{"compound": "gas-phase dissociative electron attachment e⁻ + AlCl2(NMe2) → AlCl2⁻ + NMe2", "method": "CCSD(T)//ωB97X-D3(BJ)", "remark": "not checked against measurements", "thermodynamic threshold (T = 0 K) [eV]": 1.73}
{"compound": "gas-phase dissociative electron attachment e⁻ + Mo(O)MeCl → Mo(O)Me⁻ + Cl", "method": "CCSD(T)//ωB97X-D3(BJ)", "remark": "not checked against measurements; some of this molecule's thresholds have a large triples correction; a ground state's spin is unsure", "thermodynamic threshold (T = 0 K) [eV]": 3.51}
{"compound": "the gas-phase dissociative electron attachment e⁻ + TiClBr2 → TiBr2 + Cl⁻", "method": "B2GP-PLYP-D3(BJ)//ωB97X-D3(BJ)", "remark": "not checked against measurements", "thermodynamic threshold (T = 0 K) [eV]": 0.93}
{"compound": "gas-phase dissociative ionization e⁻ + SH(OMe) → SH⁺ + OCH3 + 2 e⁻", "method": "CCSD(T)//ωB97X-D3(BJ)", "remark": "not checked against measurements", "thermodynamic threshold (T = 0 K) [eV]": 12.88}
{"compound": "gas-phase dissociative electron attachment e⁻ + MoCp(CO) → Mo(CO)⁻ + Cp", "method": "ωB97M-V//ωB97X-D3(BJ)", "remark": "not checked against measurements; a ground state's spin is unsure; spin-contaminated", "thermodynamic threshold (T = 0 K) [eV]": 3.26}
{"compound": "the gas-phase dissociative ionization e⁻ + Ge(CH2Ph)Cl3 → Ge(CH2Ph)Cl2 + Cl⁺ + 2 e⁻", "method": "ωB97M-V//ωB97X-D3(BJ)", "remark": "not checked against measurements", "thermodynamic threshold (T = 0 K) [eV]": 16.96}
{"compound": "gas-phase dissociative electron attachment e⁻ + RhMe(CO)3 → RhMe(CO)2⁻ + CO", "method": "r²SCAN-D4//ωB97X-D3(BJ)", "remark": "not checked against measurements", "thermodynamic threshold (T = 0 K) [eV]": 0.11}
{"compound": "gas-phase dissociative electron attachment e⁻ + tBu → CMe2⁻ + CH3", "system": "parent molecule: tert-butyl radical", "method": "r²SCAN-D4//ωB97X-D3(BJ)", "remark": "not checked against measurements", "thermodynamic threshold (T = 0 K) [eV]": 3.57}